Task: estimate the Tersoff (force field) result for 2H-silicon carbide (space group P6_3mc).
Answer: bulk modulus 224 GPa
In the lab, SiC (cubic, F-43m) shows a bulk modulus of 225 GPa.

Q: What does SevenNet-l3i5 (machine-learned potential) give for orthorhombic YCoNi3B (space group C222)?
A: The bulk modulus is 159 GPa.

Task: estimate the PET-MAD-S 1.6+D3(BJ) (machine-learned potential) result for monoclinic ordered Sc0.5In0.375Al0.125N (space group Cm).
Answer: bulk modulus 209 GPa

Task: estimate the DFT (PBEsol) result for tetragonal ordered CsCdI2.5Br0.5 (space group I4/mmm).
Answer: bulk modulus 24 GPa